Simulation summary

Crystal  Space group  Functional  Total magnetic moment per atom [μ_B/atom]
TlZn$_3$RhSe$_5$  P3m1  hybrid DFT (HSE06)  0.00